Calculated properties

Crystal & Case & Method & Remark & Arrhenius activation energy of molecular desorption at 250 °C [eV] & log10 of the rate coefficient for molecular desorption in s⁻¹ at 150 °C & log10 of the rate coefficient for molecular desorption in s⁻¹ at 250 °C & log10 of the rate coefficient for molecular desorption in s⁻¹ at 350 °C \\
\hline
amorphous Al$_2$O$_3$ with 7.2 OH/nm² & trimethylaluminium adsorbed on a full inhibitor layer of acetic acid (bound by AcOH + OH* → C2H3O2* + H2O; 5.4 per nm²), in-plane cell area 1.11 nm² & transition-state theory on ωB97M-V//r2SCAN+rVV10 & not checked against measurements; one patch of a glass that a learned potential made; the reference layer relaxed to a lower form; the slab has a lower form; with estimated vibrations & 1.32 & 3.2 & 6.2 & 8.3 \\
bare W(110) & (cyclopentadienyl)tris(dimethylamido)hafnium adsorbed on a full inhibitor layer of bis(dimethylamino)dimethylsilane (bound by SiMe2(NMe2)2 → SiC4H12N* + C2H6N*; 1.3 per nm²), less one molecule per cell,, 1.48 nm² cell & transition-state theory on optB88-vdW//r2SCAN+rVV10 & not checked against measurements; with estimated vibrations & 1.87 & 1.8 & 6.0 & 8.9 \\